Calculated properties

Compound, System, Theory, Remark, WF [eV]
GeSb2Se4, "sheet, +2.4% biaxial strain in its plane", DFT-LDA, doubtful, 5.34